DFT results

Q: What does PBE+D3(BJ) give for trigonal ZrSSe (#156)?
A: The formation energy per atom is -1.5 eV per atom.

Task: estimate the DFT-PBE result for rhombohedral AlScO₃ (#146) (R3 configuration, 50% heteroatomic pairs) (remark: doubtful: it includes the strain energy of another functional's geometry).
Answer: formation energy per atom -3.2 eV per atom

Q: What does DFT-PBEsol give for a sheet of WNbS2Se2 (remark: doubtful: it includes the strain energy of another functional's geometry)?
A: The formation energy per atom is -0.8 eV per atom.

Q: What does DFT-PBEsol give for tetragonal VBiPb₂O₆ (#123) (remark: not the ground state)?
A: The formation energy per atom is -1.4 eV per atom.